{"formula": "Ni2PtGa3", "sg": "P212121", "case": "(023) surface, no spin", "xc": "r2SCAN meta-GGA", "work function [eV]": 4.75}
{"formula": "LaTiN2", "sg": "P4/nmm", "case": "(001) surface", "xc": "GGA-PBEsol", "work function [eV]": 2.71}